Th2Si(P2O7)3 (No. 176) by DFT (r2SCAN) → calculated min. direct gap 5.90 eV
ordered ZnTe0.5S0.5 (No. 122) by hybrid DFT (HSE06) → calculated min. direct gap 2.51 eV
NaHgBS3 (No. 188) by hybrid DFT (HSE06) → calculated min. direct gap 3.12 eV
Mg2WRe2O12 (No. 60) by hybrid DFT (HSE06) → calculated min. direct gap 4.59 eV